Calculated properties

a-In–Ga–Zn–O with cation ratio In:Ga:Zn = 5:1:6, Zn atom (bonded to 4 O; 3.38 Å from the defect) at an O vacancy holding one H (charge -1; as H on metal; the missing O was bonded to 3 In and 1 Ga; nearest metals In at 2.2 Å, In at 2.6 Å, Ga at 2.7 Å, In at 2.8 Å and In at 3.3 Å) / r2SCAN (remark: such values missed their lab check; a learned potential made the glass; it may ionize in a larger cell; metals trap two of the electrons, and in HSE06 such forms are almost never as stable as charge +1) / ⁶⁷Zn NQCC (C_Q): 18.4 MHz / asymmetry parameter of the nuclear quadrupole interaction: 0.68
C-type Y2O3, Si at the Y position, charge +2, spin 1/2, on the Y site with 6 O at a mean 2.28 Å, about C1 symmetry, nucleus: Y with 6 O at 2.21 to 2.53 Å, 2.34 Å from the atom with the most spin / PBEsol on HSE06 geometries / spin density integrated over the atom's Voronoi cell: -0.005 electrons